| compound | symmetry | system | functional | remark | result |
|---|---|---|---|---|---|
| Cu3AgIn3Sn intermetallic | Pmm2 | - | optB88-vdW | doubtful | N(E) within ~0.4 eV of EF 0.299 states/eV per atom |
| Cs2RuCl4Br2 | I4/mmm | - | DFT-LDA | - | net magnetization 0.22 μB/atom |
| AgZn2Ga intermetallic | P4/mmm | (110) facet, t_film = 4.8 Å | HSE06 hybrid DFT | - | N(E) within ~0.2 eV of EF 0.229 states/eV per atom |
| (11-20)-oriented HfTaCN surface | R-3m | t_film = 7.9 Å | r²SCAN+SOC | doubtful: it includes the strain energy of another functional's geometry | γ_surf 3.15 J/m^2 |
| ZrCu2In | Fm-3m | (110) surface, 4.5 Å film | DFT (PBEsol) | - | E_vac − EF 4.22 eV |
| NbZn2Ga intermetallic | P4/mmm | neutral Zn-on-Nb antisite defect (Zn(Nb)), simulation box of 32 atoms | r2SCAN meta-GGA | - | average outward displacement of the defect's nearest neighbors -0.018 Å; maximum host-atom displacement 0.035 Å |
| Fe9Al7In5 intermetallic | P1 | - | r2SCAN meta-GGA | - | N(E) within ~0.4 eV of EF 0.412 states/eV per atom; DOS spin polarization near EF -38.54 %; largest on-site spin moment 2.642 μ_B; mixing energy relative to Fe3Al4 and Fe3In4 in the C2/m structure 65.20 meV/atom |
| Y4Ge2N | I4/mmm | As-for-Ge substitution (As(Ge)), substituted fraction x = 1/10 | r2SCAN meta-GGA | - | N(E) within ~0.4 eV of EF 0.599 states/eV per atom |
| Co4Ag5Cu3 | P3m1 | - | PET-OMat-S (machine-learned potential) | - | formation energy per atom 0.20 eV atom⁻¹ |
| SrPb2F6 (strontium lead fluoride) | Immm | - | r2SCAN meta-GGA | - | formation energy per atom -3.12 eV atom⁻¹ |
| Ca2VO3 (calcium vanadium oxide) | C2/m | - | r2SCAN meta-GGA | - | largest on-site spin moment 2.315 μ_B |
| KInSbH | R3m | - | MS-PBEl | doubtful: it includes the strain energy of another functional's geometry | formation energy per atom -0.27 eV atom⁻¹ |
| orthorhombic PtSi | Pnma | Sn-for-Pt substitution (Sn(Pt)), substituted fraction x = 1/16 | r2SCAN meta-GGA | - | unit-cell parameter a 5.731 Å; unit-cell edge length b 3.651 Å; unit-cell edge length c 5.943 Å; ⟨dNN⟩ (dopant site, 10-fold coordination) 2.833 Å; volume change per atom 3.133 % |
| CaMg2Rh intermetallic | Cmcm | neutral Rh-on-Mg antisite defect (Rh(Mg)), simulation box of 32 atoms | rev-vdW-DF2 | - | N(E) within ~0.4 eV of EF 0.557 states/eV per atom |
| BaSc2Te4 (barium scandium telluride) | Cmcm | - | HSE06 hybrid DFT | - | computed largest energy gap near the Fermi level 0.844 eV; computed energy gap between occupied and unoccupied states 0.844 eV |
| VPtSe3Te | Pm | sheet, 2L | r²SCAN+D3(BJ) | doubtful | E_vac − EF 5.35 eV |